Computed values

Calculations on Co(CO)3(NO) adsorbed on methyl-terminated amorphous SiO2 with residual OH (2.8 Si-CH3 and 1.4 OH per nm²), a model of SiOCH (1.45 nm² cell) with transition-state theory on optB88-vdW//r2SCAN+rVV10 (remark: not checked against measurements; one patch of a glass that a learned potential made; the slab may have a lower form) yield an Arrhenius activation energy for molecular desorption (250 °C) of 0.52 eV, a log10 of the rate coefficient for molecular desorption in s⁻¹ at 150 °C of 10.7, a log10 of the rate coefficient for molecular desorption in s⁻¹ at 250 °C of 11.9 and a log10 of the rate coefficient for molecular desorption in s⁻¹ at 350 °C of 12.7.
Calculations on dicarbonyl(cyclopentadienyl)(ethyl)ruthenium adsorbed on β-Si3N4(0001) with 6.0 OH and 6.0 NH per nm² (1.50 nm² cell) with transition-state theory on HSE06-D3(BJ)//r2SCAN+rVV10 (remark: not checked against measurements; the slab has a lower form) yield an Arrhenius activation energy for molecular desorption (250 °C) of 0.60 eV, a log10 of the rate coefficient for molecular desorption in s⁻¹ at 150 °C of 10.4, a log10 of the rate coefficient for molecular desorption in s⁻¹ at 250 °C of 11.8 and a log10 of the rate coefficient for molecular desorption in s⁻¹ at 350 °C of 12.7.